DFT (LDA) gives SrCaMgAsSb in Cmc2_1, orthorhombic (remark: doubtful: it includes the strain energy of another functional's geometry) a formation energy of -1.11 eV per atom.